Calculated properties

formula, space group, system, method, remark, result
"C at O's lattice site in an m-HfO2(010) stack between TiN(001) electrodes, excess O 3.7 nm⁻²", -, "9.9 Å from the electrode's outer plane at interface 1, in the monoclinic HfO2, at a site bonded to 3 Hf, 9.4×10¹³ per cm²", hybrid DFT (HSE06), one site in one model; another charge is nearly as low, "charge state at the electrode's Fermi level -1 e; number of Bader electrons that the electrode gains from the defect -0.43; length of the C atom's shortest bond, to Hf 2.070 Å; Bader charge of the C atom -1.50 e"
"hydroxylated monoclinic HfO2(-111), with 2.3 terminal OH and 2.3 bridging OH per nm²", -, "band of the twist of CH2 bonded to C and Ga (mixed with the rock of CH3 bonded to C; the higher in wavenumber of 2 such; one mode per cell) at the reacting site after the step O-H* + GaEt3 → O-GaEt2* + C2H6, 1.3 nm² cell", rev-vdW-DF2, such values missed their lab check in r2SCAN+rVV10; the product may have lower forms, harmonic wavenumber 1216 cm-1
In substituting for P near the interface between Al2O3 and In-terminated InP(001), -, "7.8 Å into the InP from interface 2, the lower cation-terminated (001) face of InP against Al2O3, at a site bonded to 4 In", hybrid DFT (HSE06), one site in one model; this method missed its lab check; includes rebonding, vertical level above valence band of InP (charge +2 to +1) 0.65 eV; relaxation energy after the vertical transition (charge +2 to +1) 0.29 eV; vertical level above valence band of InP (charge +1 to +2) -0.06 eV; relaxation energy after the vertical transition (charge +1 to +2) 0.43 eV; mass-weighted displacement ΔQ between the charge states (+2/+1) 8.9 amu^½ Å
a-In-Zn-O (cation ratio In:Zn = 2:1), -, "O atom (bonded to 2 In and 1 Zn at 2.03 to 2.11 Å), defect-free, quenched sample 3", HSE06 on r2SCAN geometries, such values missed their lab check; a learned potential made the glass, quadrupole coupling C_Q of ¹⁷O 5.53 MHz
β-Si3N4, -, "Ge-H pair (Ge_Si–H_i), net spin 1 μB at charge -2 and 0 μB at charge -3, in a metastable form at charge -3", DD-r2SCAN + one-dimensional multiphonon theory with HSE06 coupling, "it has rearranged away from the named sites; one charge is never the lowest (negative U); the pair isn't bound at some charges; the repulsion is overstated; depends on where the coupling is taken; such values missed their lab check badly, and real capture can be far faster", direct multiphonon capture cross-section at 300 K (electron capture at charge -2) 4e-21 cm²
reaction Rh(CH2CHCH2)(CO)2* → Rh(CH2CHCH)(CO)2* + H* on Si-terminated MnP-type RhSi(011) (axes b < a < c) precovered with 3.8 N(CH3)2 per nm², -, 1.58 nm² cell, harmonic transition-state theory on r2SCAN+rVV10//rev-vdW-DF2, "the same calculation in rev-vdW-DF2 missed its lab check on clean surfaces' barriers; may be too fast, as any rise to the separated fragments isn't counted", "log10 of the forward rate constant in s⁻¹ (200 °C) -4.7; log10 of the forward rate constant in s⁻¹ (300 °C) -1.5; log10 of the forward rate constant in s⁻¹ (400 °C) 0.8; log10 of the reaction probability per collision from the gas (300 °C, if the layer doesn't block it) -0.2"
Sc-Al compound ScAl, No. 221, "freestanding 1.36-nm-diameter nanowire oriented along the [110] direction, 36 atoms per repeat, as Al18Sc18", PBEsol on rescaled r2SCAN geometries, not checked against measurements, excess energy over the bulk crystal (0 K) 0.588 eV/atom; excess energy per nominal surface area (0 K) 1.69 J/m²
"Zr(NEtMe)4 adsorbed on a free monolayer of MoS2, with one top S in 16 missing", -, "coverage 0.72 per nm², intact", r2SCAN+rVV10, "the gap nearly closes, so it's sensitive to the cell and method", net Bader charge on the adsorbate 0.08 e; vacuum level shift on adsorption -0.39 eV
amorphous In-Ga-Zn oxide (In:Ga:Zn = 1:1:4), -, "O atom (neighbours Zn at 1.88 Å (which has 3 O), Zn at 1.99 Å (4 O), In at 2.22 Å (5 O), In at 2.39 Å (6 O); 2.98 Å from the defect) at an O vacancy (charge +2; the missing O was bonded to 1 Ga and 2 Zn; nearest metals Zn at 2.1 Å, Zn at 2.3 Å, Ga at 2.9 Å, Zn at 3.1 Å and Zn at 3.2 Å)", HSE06 ΔSCF on r2SCAN geometries, "not checked against measurements; a learned potential made the glass; without the cell's charged background, about 0.2 eV higher per unit of positive charge", core-level O 1s binding-energy shift (relative to its element's mean in the defect-free film) 0.27 eV
aqueous equilibrium [Pd(SO4)(H2O)3] + SO4²⁻ ⇌ [Pd(SO4)2(H2O)2]²⁻ + H2O, -, "ligand, in any protonation state: sulfate", ωB97M-V/SMD//B3LYP-D4 with 12 explicit outer waters plus a DLPNO-CCSD(T) correction found without them, the same calculation in ωB97M-V/SMD missed its lab check; the method's mean absolute error on like measurements is 2.3 log units, log10 of the binding constant at 25 °C -2.2
clean Cu(111) surface, -, "one impact of a neutral 50 eV Ar atom, incident along the normal, on a line that passes 1.39 Å from Cu at the top and 1.43 Å from Cu at the top, slab at 0 K, depths below the host's highest atom, negative above it", r2SCAN molecular dynamics, "one trajectory, not a mean", gain in potential energy (at 29.2 fs) 17.66 eV; gain in potential energy (at 38.8 fs) 21.78 eV; gain in potential energy (at 70.4 fs) 19.72 eV; gain in potential energy (at 108.5 fs) 26.48 eV; gain in potential energy (at 126.2 fs) 26.44 eV; gain in potential energy (at 160.7 fs) 20.27 eV
bilayer of α-In2Se3-type Al2Se3 (fourfold side down) midway between AbBcA BaAcB and AbBcA CbBaC stacking, -, "sites lettered from the bottom, anions in capitals", r2SCAN+rVV10, "not checked against measurements; rough, as the gap is nearly or fully closed", energy relative to AbBcA BaAcB stacking 14.47 meV per unit cell; interlayer spacing between the facing atomic planes 3.472 Å; electrostatic potential step (vacuum above minus below) -3817.7 mV
"hydroxylated MgO(111) with 13.1 bridging OH/nm², plus 4.4 adsorbed HCl/nm²", -, "reaction HCl(g) → HCl(surface, split or whole), 0.92 nm² cell", rev-vdW-DF2//r2SCAN+rVV10, "not checked against measurements; a rebuilt layer, which a real surface needn't reach", mean reaction energy (from zero up to this coverage) -0.78 eV; mean reaction energy (from 2.2 per nm² up to this coverage) -0.71 eV
aqueous germanium–germanium bond oxidation in the GeH2(GeH3)–GeH3 cluster model of Ge with HO2⁻ as the oxidant, -, "1 further explicit water, etchant at 1 mol/L, one-step oxidation", PBE0-D3(BJ)/SMD//B3LYP-D4, "this method missed its lab check; with so few waters the separated reactants lie too high, so the etchant seems too reactive", "Gibbs energy of the reactant complex relative to the separated reactants (25 °C) 27.2 kJ/mol; Gibbs energy of the transition state relative to the separated reactants (2 Ge-O bonds form, Ge-Ge breaks and O-O breaks, 25 °C) 98.6 kJ/mol; Gibbs energy of the product complex relative to the separated reactants (25 °C) -307.7 kJ/mol"
substitutional N on the O site in amorphous Ga-Zn-O (Ga:Zn = 2:1), -, "at an O site originally bonded to Ga at 1.83 Å, Ga at 1.84 Å, Zn at 2.02 Å", DD-PBE0, "a learned potential made the glass; not checked against measurements, and a related check on crystals missed; one site in one model", transition level below conduction band (+1/-1) 1.89 eV; transition level above valence band (+1/-1) 2.61 eV
the gas-phase dissociative electron attachment e⁻ + SiCl3(hmds) → SiCl2(hmds) + Cl⁻, -, hmds: bis(trimethylsilyl)amido, PBE0-D3(BJ)//ωB97X-D3(BJ), not checked against measurements, thermochemical threshold energy at 0 K 1.02 eV
Ni(CO)4 on the Ni/Si-terminated (111) surface of NiSi at an initial I coverage of 4.3 atoms nm⁻², -, 1.16 nm² cell, r2SCAN+rVV10//rev-vdW-DF2, the same calculation in rev-vdW-DF2 missed its lab check on clean surfaces; an adsorbed state may be short-lived; it binds differently on the clean surface, change in adsorption energy from the clean surface (positive if weaker) 1.03 eV
amorphous In-Zn oxide (In:Zn = 1:5), -, "O atom (bonded to 1 In and 3 Zn at 1.97 to 2.10 Å), defect-free, quenched sample 6", DFT (r2SCAN), such values missed their lab check; a learned potential made the glass, quadrupole coupling C_Q of ¹⁷O 2.58 MHz; field-gradient asymmetry η 0.58
rutile GeO2, No. 136, "Os atom occupying a Ge lattice site (Os_Ge), charge +1, spin 3/2, about D2h symmetry, nucleus: Ge with 6 O at 1.87 to 1.95 Å, 3.48 Å from the atom with the most spin, mean of 4 alike", DD-PBE0 on HSE06 geometries, the ground state is unsure, quadrupole coupling eQVzz/h of ⁷³Ge 19.6 MHz; net spin on the atom (in its Voronoi cell) 0.003 electrons
ordered Hf0.5Zr0.5O2, No. 7, "Ag atom occupying a Hf lattice site (Ag_Hf), polar orthorhombic phase, Hf and Zr in alternate (001) planes, charge -2, spin 1/2, about C1 symmetry, nucleus: O with 1 Hf at 2.06 Å, 1 Zr at 2.06 Å and 1 Ag at 2.10 Å, 2.1 Å from the atom with the most spin", hybrid DFT (HSE06), -, principal ¹⁷O hyperfine value (smallest in size) -38.4 MHz; principal ¹⁷O hyperfine value (middle in size) -39.0 MHz; principal ¹⁷O hyperfine value (largest in size) -103 MHz; core-polarization part of the isotropic ¹⁷O hyperfine coupling 17.7 MHz
a-In-Ga-O (cation ratio In:Ga = 1:2), -, "In atom (neighbours O at 2.09, 2.10, 2.15, 2.16, 2.26 and 2.39 Å; nearest metal In at 3.06 Å; 4.87 Å from the defect) at an O vacancy with one H 2.4 Å away (charge 0; as H on metal; the missing O was bonded to 2 In and 1 Ga; the metals nearest to the vacant site are Ga at 1.7 Å, In at 2.0 Å, In at 2.6 Å, In at 3.1 Å and Ga at 3.5 Å)", DFT (r2SCAN), a learned potential made the glass; this form is never the stable one in HSE06, net s spin on the atom (in its PAW sphere) 0.005 electrons; net p spin on the atom (in its PAW sphere) 0.002 electrons; net d spin on the atom (in its PAW sphere) 0.000 electrons
non-crystalline HfAl2O5, -, "reaction Hf-O + H2 → Hf-H + H-O of one molecule with one Hf-O bond, lowest found in a search over such bonds", r2SCAN on r2SCAN+rVV10 geometries, "barely checked against measurements; a learned potential made the glass; probably about 0.2 eV too low, to judge by coupled cluster on molecules; the search is unsure in glasses with a metal; the attacked bond doesn't fully break", transition-state energy (relative to the free gas and the empty glass) 1.43 eV
SiC, No. 216, "B interstitial at the Si-core 90° Shockley partial dislocation, Burgers vector 1/6⟨112⟩, line along ⟨110⟩, glide plane (111), core structure: glide set, with the double-period reconstruction, one defect per 12.3 Å of line", HSE06 on r2SCAN geometries, not checked against measurements, "most stable charge state (at the core, Fermi level at mid-gap) 1 e; most stable charge state (in the bulk, Fermi level at mid-gap) 3 e; transition level above the bulk valence band (+1/0, at the core) 1.90 eV; transition level above the bulk valence band (0/-1, at the core) 2.00 eV; transition level above the bulk valence band (+3/+2, in the bulk) 1.39 eV; transition level above the bulk valence band (+2/+1, in the bulk) 1.58 eV"
"one Ga atom on free-standing monolayer 1H-TaS2 with two S vacancies, one in each face and as close as they can be", -, where it lands, rev-vdW-DF2, -, shortest Ga-S distance 2.52 Å
Σ3 (111)[1-10] symmetric tilt grain boundary of CsCl-structured RuAl with substitutional Sn on Al sites, -, 3.24 solute atoms per nm², PBEsol + Landauer transport, the same calculation in r2SCAN missed its lab check on pure metals' clean boundaries; may not be converged, specific resistance added to the clean boundary's -0.41 fΩ m²; specific resistance 1.08 fΩ m²; mean electron reflection probability 60.0 %; Landauer conductance per area 0.5539 ×10¹⁵ S/m²
acetylacetonate complex Rh(acac)(CO)2* splitting into Rh(acac)(CO)* and CO* on Rh(111) precovered to 15.9 Zn per nm², -, "1.57 nm² cell, acac: acetylacetonate", r2SCAN+rVV10//rev-vdW-DF2, the same calculation in rev-vdW-DF2 missed its lab check on clean surfaces' barriers; the slab's lower magnetic state isn't used; it binds differently on the clean surface, "energy of the transition state less that on the clean surface, both relative to the gas 3.20 eV"
In on Al's site near the interface of Al2O3 on As-terminated In0.5Ga0.5As(001), -, "5.1 Å into the amorphous Al2O3 from interface 1, the upper As-terminated (001) face of In0.5Ga0.5As against Al2O3, at a site bonded to 5 O", TASK, one site in one model; includes a wider rearrangement of the stack; not converged with the cell's size; the same calculation in HSE06 missed its lab check, effective correlation energy U (charge -1) -1.27 eV
"bare tetragonal W2N(001), of the β-Mo2N type", -, "ordered monolayer of the phosphonic acid C12H27O3P (R-PO(OH)2 → RPO3H* + ½ H2, R = dodecyl), 3.64 molecules per nm², 2 per cell", rev-vdW-DF2, this kind of calculation missed its lab check; such changes were mostly too negative, change in work function on coating -1.96 eV
polar o-ZrO2 co-doped on the cation sublattice with Ge (3.12%) and Sn (3.12%), -, "stress-free, one quasi-random Zr30GeSnO64 cell", r2SCAN+rVV10, not checked against measurements, mean optical permittivity 5.01
beta-Ga2O3, -, "F-Zn pair (F_O–Zn_Ga), charge +1, spin 1/2, on the Ga site with 4 O at a mean 1.84 Å and the O site with 3 Ga at a mean 1.91 Å, about C1 symmetry, nucleus: O with 3 Ga at 1.88 to 2.04 Å, 2.39 Å from the atom with the most spin", hybrid DFT (HSE06), -, net p spin on the atom (in its PAW sphere) 0.236 electrons
cassiterite (SnO2), -, "Zn atom occupying a Sn lattice site (Zn_Sn), net spin 1 μB at charge -1 and 0 μB at charge -2", DD-r2SCAN, such values missed their lab check, emission width at 0 K (electron capture at charge -1) 0.54 eV
bare Ag(111) surface, -, "ordered monolayer of the sulfonic acid C6H6O3S (R-SO3H → RSO3* + ½ H2, R = phenyl)", BEEF-vdW on rev-vdW-DF2 geometries, "not checked against measurements; a small difference, which magnifies errors", "reaction energy per added molecule (on going from 3.47 to 3.97 per nm², negative if favourable) -0.9 eV; reaction energy per added molecule (on going from 3.97 to 4.63 per nm², negative if favourable) -0.9 eV"